Q: What does PBE give for a (010)-oriented surface of VPtNi [Imm2, No. 44] (d_slab = 5.5 Å)?
A: The mean NN distance is 2.518 Å, the film thickness (nucleus to nucleus) is 3.696 Å and the smallest interatomic separation is 2.493 Å.

Task: estimate the PET-OMat-S (machine-learned potential) result for a (010)-oriented surface of InGa2Al3N6 [Cm, No. 8] (d_slab = 4.8 Å).
Answer: surface formation energy 1.9 J m⁻²

Q: What does MACE-MPA-0 (machine-learned potential) give for neutral Pd_i in half-Heusler YPdSb [F-43m, No. 216] (24-atom supercell, elemental reference states)?
A: The energy of formation is 0.3 eV.

Q: What does MACE-MPA-0 (machine-learned potential) give for the (111) surface of IrAl3 [Pm-3m] (8.9 Å film)?
A: The surface formation energy is 0.9 J m⁻².

Task: estimate the r2SCAN+D3(BJ) result for a sheet of MoSSe [Pnma] (1 layer).
Answer: energy of cleavage 0.4 J m⁻²

Q: What does r2SCAN give for a nanosheet of H4SnN2F2 [C2/m, No. 12] (1 ML)?
A: The EA is 2.0 eV.

Q: What does SevenNet-0 (machine-learned potential) give for a (100)-oriented surface of InSb (indium(III) antimonide) [Imm2, No. 44] (d_slab = 14.0 Å)?
A: The surface formation energy is 0.2 J m⁻².

Task: estimate the PBE result for B_C (site 1 of 5) in Ti2Si3C5 [Cm, No. 8] (site fraction 1/15).
Answer: total magnetization of the cell 1 μ_B and maximum local spin moment 0.339 μ_B

Task: estimate the WC result for a (11-20)-oriented surface of GaBAsSb [R3m, No. 160] (d_slab = 7.7 Å).
Answer: ionization potential (IP) 4.9 eV

Task: estimate the PBE result for a (11-20)-oriented surface of SrMg2N2 [P-3m1, No. 164] (d_slab = 5.5 Å).
Answer: ionization potential (IP) 3.3 eV

Task: estimate the PBE0@PBE result for zinc-blende aluminium arsenide.
Answer: theoretical E_g 2.8 eV
In the lab, it shows a band gap of 2.2 eV (298 K).

Q: What does HSE06 give for a (110)-oriented surface of VNbO4 [I41md, No. 109] (d_slab = 4.7 Å)?
A: The maximum local spin moment is 1.484 μ_B.